First-principles data

Within r²SCAN, Mg5CdZn4Sn2 [I4/mmm, #139] (+1.6% biaxial strain in the (001) plane) is found to have a volume of 19.8 Å³/atom.
Within LDA, Cs2KAlH6 [Fm-3m, #225] is found to have a static dielectric constant of 8.0.